Computed values

compound & symmetry & theory & remark & ω_max(Γ) [cm^-1] & experiment \\
\hline
selenium (Se) & #12 & rVV10 & without LO-TO splitting & 353 & Se (trigonal, P3121): highest zone-centre phonon 237 cm⁻¹ (A1 mode, Raman scattering) \\
Al2 Ga3 P2 Sb3 & #160 & HISS & without LO-TO splitting & 406 & - \\